Simulation summary

At the HSE06-D3(BJ)//r²SCAN+rVV10 level, the reaction O-AlMeCl* + NH3 → O-AlMe(NH2)* + HCl (co-reactant's ligand exchange; following O-H* + AlMe2Cl → O-AlMeCl* + CH4; the grafted Al is bonded to one O and one OH of the surface) on SiO2(101) (α-cristobalite, 4.9 single silanols/nm²) (1.63 nm² cell) (remark: not checked against measurements; includes a rearrangement of the surface) shows a reactant adsorption energy (negative if bound) of -1.30 eV.